Computed values

We ran GGA-PBE on Hf2SrBaO6 (P4/mmm) and found that its formation energy per atom is -3.38 eV atom⁻¹.

We ran revPBE on Ni2AuFe (Pmma) and found that its formation energy per atom is 0.05 eV atom⁻¹.

When NbZrBa2O6 (P4/mmm) is calculated with GGA-PBE, the formation energy per atom is -3.05 eV atom⁻¹.

We ran BLYP on TaMn4Al8 (I4/mmm) and found that its formation energy per atom is -0.25 eV atom⁻¹.